Formula	Symmetry	Case	Method	Remark	IP [eV]
In2GaP2As	I-4m2	(100) surface, 8.2 Å film	PBEsol+D3(BJ)	-	5.03
monoclinic potassium osmium bromide K2OsBr6	C2/m	(001) facet, t_film = 5.9 Å	HSE12	-	6.45
MgPSe3	-	Te at the Se position in a sheet, 1 of 24 replaced	r²SCAN+D3(BJ)	-	6.15
Sr2ScO3Cl	P4/nmm	(100) surface, 6.1 Å film	vdW-DF2	-	4.23
rhombohedral indium niobium oxide InNbO3	R-3	freestanding sheet, 2L	r²SCAN+rVV10	-	4.39
CoTeMoO6	-	neutral Mo vacancy defect in a sheet, 36-atom host supercell	HISS	not the ground state; doubtful	8.46
monoclinic strontium magnesium tin nitride SrMg3SnN4	Cm	(010) facet, t_film = 5.2 Å	HSE	-	4.18
monoclinic rubidium silver chloride Rb2AgCl7	C2/m	(010) facet, t_film = 10.3 Å	GGA-PBEsol	-	6.83
monoclinic zirconium tin sulfide ZrSnS4	C2/c	freestanding sheet, thickness 1 layer	TM	-	6.79
monoclinic indium aluminum phosphide InAl3P4	Cm	(010) facet, t_film = 9.8 Å	HISS	-	6.37
orthorhombic silver tin selenide Ag2SnSe3	Fdd2	(010) facet, t_film = 19.2 Å	r²SCAN	-	5.59
tetragonal cesium thallium vanadium selenide Cs2TlVSe4	I-42m	(100) facet, t_film = 12.7 Å	HISS	-	5.95
Mg3H4Si2O9	P31m	sheet, 1 layer	DFT-LDA	doubtful	4.52
orthorhombic K2TlPO4	Imm2	(100) facet, t_film = 8.5 Å	HSE	-	5.99
trigonal barium magnesium bismuth hydride BaMgBiH	P3m1	(11-20) facet, t_film = 12.0 Å	r²SCAN	-	4.26
monoclinic yttrium tungsten nitride YWN3	C2/m	(010) facet, t_film = 7.1 Å	r²SCAN	-	4.82
tetragonal yttrium tantalum oxide YTaO4	I4_1md	(110) facet, t_film = 12.2 Å	HSEsol	-	8.10
B3PAsSb	Cm	(010) surface, 8.5 Å film	HSE	-	5.75
orthorhombic yttrium scandium nitride YSc2N3	Pmmn	(100) facet, t_film = 4.9 Å	HISS	-	3.12
monoclinic InSbSe	Pm	freestanding sheet, 2L	HSE06+D3	doubtful	5.07
lanthanum copper oxide La3CuO6	-	(110)-oriented film, ~10 Å thick, indexed on the ordered crystal's axes, outermost O replaced by Se	WC	-	5.54
orthorhombic yttrium tantalum iridium antimonide YTaIr2Sb2	Pmn2_1	(110) facet, t_film = 12.0 Å	r²SCAN	-	3.84
monoclinic InGa2Te2Se	Cm	freestanding sheet, thickness 1 layer	r²SCAN	-	5.32
orthorhombic calcium vanadium nitride Ca3VN3	Cmcm	(001) facet, t_film = 12.5 Å	DFT-LDA	-	2.34
monoclinic scandium lead bismuth oxide ScPb2BiO6	P2_1/c	(010) facet, t_film = 5.8 Å	r²SCAN	-	5.46
CdHgTe2	-	(001) film, about 12 Å thick (on the ordered crystal's own axes), with Se for the outermost Te	optB86b-vdW	-	5.02
rhombohedral In2Ga2N3As	R3m	(11-20) facet, t_film = 7.1 Å	rev-vdW-DF2	-	5.11
monoclinic W2SeTe3	Cm	freestanding sheet, 2L	rVV10	doubtful	4.54
dittmarite-type KH2MnPO5	-	(100) facet, t_film = 11.3 Å	rSCAN	not the ground state	4.65
HgZnSeTe	P3m1	(11-20) surface, 6.4 Å film	r²SCAN	-	5.64
monoclinic lead mercury telluride Pb5HgTe6	C2/m	(010) facet, t_film = 6.8 Å	HISS	-	4.65
Rb2NaMnO4	P21/m	(010) surface, 8.9 Å film	GGA-PBEsol	-	3.48